formula; symmetry; functional; remark; formation energy from the elements [eV atom⁻¹]; expt.
TaNb3N4; R-3m; DFT (PBEsol); -; -1.1; -
Pb2HfSnO6; No. 225; SevenNet-0 (machine-learned potential); -; -2.0; -
NbRu; P63/mmc; DFT (PBEsol); -; 0.2; -
Zr2TiSnTe8; P2/m; r2SCAN meta-GGA; doubtful: it includes the strain energy of another functional's geometry; -0.7; -
PdPt; No. 44; MACE-MPA-0 (machine-learned potential); -; 0.0; -
Pb2SnTiO6; No. 225; r2SCAN meta-GGA; doubtful: it includes the strain energy of another functional's geometry; -2.0; -
ZrHf3O8; No. 21; r2SCAN meta-GGA; doubtful: it includes the strain energy of another functional's geometry; -3.8; -
PbSi9; No. 119; PW91; -; 0.1; -
Cs2Ge2Br3I3; No. 8; LAK; doubtful: it includes the strain energy of another functional's geometry; -1.2; -
LaBa2NbO6; P4/mmm; DFT (PBE); -; -2.8; -
Mg2Pb; Fm-3m; PET-MAD-S 1.6 (machine-learned potential); -; -0.2; formation enthalpy = -12.6 kcal/mol
PtZnGe2; No. 164; optB88-vdW; -; -0.2; -
CoNi2Al; No. 166; PET-OMat-S (machine-learned potential); -; -0.1; -
Lu2AlAs3; No. 187; DFT (PBEsol); -; -0.9; -
IrNi3Si4; No. 6; SevenNet-0 (machine-learned potential); -; -0.6; -
TaOSe; No. 65; DFT-LDA; doubtful: it includes the strain energy of another functional's geometry; -1.7; -
ScGaO3; No. 155; DFT (PBE); doubtful: it includes the strain energy of another functional's geometry; -2.6; -
Nb2Se5; No. 139; SevenNet-0 (machine-learned potential); -; -0.4; -
V2RuNiSi2; No. 160; PET-OMat-S (machine-learned potential); -; -0.3; -
LiCrTe2; No. 164; rSCAN; doubtful: it includes the strain energy of another functional's geometry; -0.7; -
Cs3Sr; No. 221; SCAN; -; 0.1; -
TiTaAl2; No. 38; DFT (PBEsol); -; -0.3; -
Pb2SbCl; No. 156; DFT (PBEsol); -; -0.4; -
CoNi2Sn6; I4/mmm; PW91; -; -0.2; -
ErHf2Zr; No. 25; SevenNet-0 (machine-learned potential); -; 0.1; -
RbScSiO4; P63; DFT (PBE); -; -2.9; -
LaLuO3; No. 167; SevenNet-l3i5+D3(BJ) (machine-learned potential); -; -3.6; -
tetradymite-type Sb2SeTe2; R-3m; PBE+D3(BJ); -; -0.2; -
Cd8S5Se3; No. 156; DFT (PBE); -; -0.6; -
In7As3PSb3; P1; PET-OMat-S+D3(BJ) (machine-learned potential); -; -0.1; -
Au2ClBr; No. 156; DFT (PBE); -; 0.1; -
ZrSi; No. 63; revTPSS; doubtful: it includes the strain energy of another functional's geometry; -0.5; ZrSi (B27, Pnma): formation enthalpy = -35.3 kcal/mol (298 K)